{"compound": "(110)-oriented Be2TeSe surface", "space_group": "P-4m2", "system": "terminated by a half-occupied layer of Be over TeSe, from the bulk band edges", "method": "HSE06 hybrid DFT", "VBM depth below vacuum [eV]": 6.32}
{"compound": "(100)-oriented In4Se3 surface", "space_group": "Pnnm", "system": "terminated by InSe2 over InSe, from the bulk band edges", "method": "r2SCAN+rVV10", "electron affinity (EA) [eV]": 5.01}
{"compound": "diamond cubic Si", "system": "Sn–Ni defect pair (Sn(Si)–Ni(i))", "method": "r2SCAN meta-GGA", "remark": "Sn_Si–Ni_i(0) is lower with its parts further apart", "complex binding energy (positive means attraction) for (Sn(Si)-Ni(i)) (q = 0) formed from Sn(Si) (q = 0) + Ni(i) (q = 0) [eV]": -0.13}
{"compound": "monoclinic ScOF", "space_group": "P21/c", "system": "(001) surface, ending in O over F, from the bulk band edges", "method": "HSE06 hybrid DFT", "VBM depth below vacuum [eV]": 8.83}
{"compound": "Al11O15N", "space_group": "P1", "system": "C at the N position (CN), growth conditions most conducive to defect formation", "method": "r2SCAN with HSE06 band edges", "E_form (E_F at midgap) [eV]": 2.53}
{"compound": "LaNiO2", "space_group": "P4/mmm", "method": "r2SCAN+U", "minimum nickel–oxygen bond distance d_min [Å]": 1.99, "minimum lanthanum–oxygen bond distance d_min [Å]": 2.60}
{"compound": "Y3Ga5O12", "space_group": "Ia-3d", "system": "Ga vacancy, site 24d at 0.38 0 0.25, in the growth that favours it most", "method": "r2SCAN with HSE06 band edges", "E_form (E_F at midgap) [eV]": 3.99}
{"compound": "(0001)-oriented phenacite-type Ge3N4 surface", "system": "terminated by Ge3N4 over Ge3N4", "method": "r2SCAN meta-GGA", "surface energy γ [J/m^2]": 2.27}